Q: What does DFT-r2SCAN give for SiPN$_3$ in No. 4?
A: The single-crystal elastic constant C44 is 76.5 GPa, the single-crystal elastic constant C55 is 90.6 GPa, the single-crystal elastic constant C66 is 154 GPa, the single-crystal elastic constant C15 is 3.4 GPa, the single-crystal elastic constant C25 is -2.4 GPa and the single-crystal elastic constant C35 is -1.1 GPa.

Task: estimate the DFT-r2SCAN result for K2WO3S in C2/m (remark: without LO-TO splitting).
Answer: highest Γ-point phonon frequency 929 cm⁻¹